First-principles data

Within PBE0-D3(BJ)/SMD//B3LYP-D4, oxidation by aqueous HO₂⁻ of the Ge–Ge bond in germanium modeled as a GeH₂(GeH₃)–GeH₃ cluster (6 further explicit waters, etchant at 1 mol/L, one-step oxidation) (remark: this method missed its lab check; ωB97M-V's barriers for Ge and SiGe are far above those from measured etch rates) is found to have an overall free-energy barrier ΔG‡ (25 °C, largest climb from the reactants or any earlier minimum) of 115.7 kJ mol⁻¹ and a common logarithm of the transition-state theory (TST) rate per bond per second in 1 molar etchant at 25 °C of -7.5.

Within r²SCAN-D4/SMD//B3LYP-D4, the aqueous cleavage of the Sc-N bond of ScF2(H2O)-NHSc(OH)2(H2O) (a cluster model of ScN) by H2O2 (keeping its O-O bond) (3 further explicit waters, etchant at 1 mol/L, a path on which the metal first binds the new group) (remark: this method missed its lab check; the metal has fewer neighbors than in many solids, so may react far more easily than its film; the metal may hold too few waters; ωB97M-V's barriers on metals are below measured ones; forms with a further bridge, which can be much lower, were left out) is found to have an overall free-energy barrier ΔG‡ (25 °C, largest climb from the reactants or any earlier minimum) of 33.7 kJ mol⁻¹ and a common logarithm of the transition-state theory (TST) rate per bond per second in 1 molar etchant at 25 °C of 6.9.

the aqueous cleavage of the Ge-N bond of GeF3-NHGe(OH)3 (a cluster model of the oxidised surface of a nitride of Ge) by HF2⁻ (3 further explicit waters, etchant at 1 mol/L, an alternative to the lowest path found, associative path) was studied in ωB97M-V/SMD//B3LYP-D4 (remark: this method missed its lab check; rough, as a constrained structure stands in for a saddle), where its overall free-energy barrier ΔG‡ (25 °C, largest climb from the reactants or any earlier minimum) equals 48.1 kJ mol⁻¹.

Al–N bond cleavage in Al(OH)₂(H₂O)-NHAl(OH)₂(H₂O) (a cluster model of AlN) by HCl in aqueous solution (3 further explicit waters, etchant at 1 mol/L, its parts already together, an alternative to the lowest path found, a path on which the metal first binds the new group) was studied in r²SCAN-D4/SMD//B3LYP-D4 (remark: this method missed its lab check; the metal has fewer neighbors than in many solids, so may react far more easily than its film; the metal may hold too few waters; ωB97M-V's barriers on metals are below measured ones; forms with a further bridge, which can be much lower, were left out), where its overall free-energy barrier ΔG‡ (25 °C, largest climb from the reactants or any earlier minimum) equals 60.9 kJ mol⁻¹.

the aqueous Zn–Te oxidation reaction between H₂O₂ and the Zn(OH)(H₂O)₂–TeH molecular cluster model of ZnTe (3 further explicit waters, etchant at 1 mol/L, an alternative to the lowest path found, one-step oxidation) was studied in ωB97M-V/SMD//B3LYP-D4 (remark: this method missed its lab check; probably too high, as this functional overestimates saddles with a long O-O bond; the metal has fewer neighbors than in many solids, so may react far more easily than its film; the metal may hold too few waters; ωB97M-V's barriers on metals are below measured ones), where its overall free-energy barrier ΔG‡ (25 °C, largest climb from the reactants or any earlier minimum) equals 105.3 kJ mol⁻¹.

the aqueous cleavage of the Si-N bond of Si(CH3)3-NHSiH3 (a cluster model of SiCN) by HO2⁻ (keeping its O-O bond) (3 further explicit waters, etchant at 1 mol/L, direct path with no adduct) was studied in LC-ωPBE-D3(BJ)/SMD//B3LYP-D4 (remark: this method missed its lab check; ωB97M-V's Si-N barriers are far below those from measured etch rates), where its overall free-energy barrier ΔG‡ (25 °C, largest climb from the reactants or any earlier minimum) equals 87.6 kJ mol⁻¹ and its common logarithm of the transition-state theory (TST) rate per bond per second in 1 molar etchant at 25 °C equals -2.5.

Within r²SCAN-D4/SMD//B3LYP-D4, the aqueous cleavage of the Sn-O bond of Sn(OH)2F-OSn(OH)3 (a cluster model of SnO2) by HF (3 further explicit waters, etchant at 1 mol/L, an alternative to the lowest path found, a path on which the metal first binds the new group) (remark: this method missed its lab check; the metal has fewer neighbors than in many solids, so may react far more easily than its film; the metal may hold too few waters; ωB97M-V's barriers on metals are below measured ones; forms with a further bridge, which can be much lower, were left out) is found to have an overall free-energy barrier ΔG‡ (25 °C, largest climb from the reactants or any earlier minimum) of 60.8 kJ mol⁻¹.

the reaction in which peracetic acid oxidizes the Si–Ge bond of the SiGe model cluster Si(GeH₃)(SiH₃)(OH)–GeH₃ in water (3 further explicit waters, etchant at 1 mol/L, an alternative to the lowest path found, one-step oxidation) was studied in ωB97M-V/SMD//B3LYP-D4 (remark: this method missed its lab check; a structure keeps a stray imaginary mode; ωB97M-V's barriers for Ge and SiGe are far above those from measured etch rates), where its overall free-energy barrier ΔG‡ (25 °C, largest climb from the reactants or any earlier minimum) equals 96.9 kJ mol⁻¹.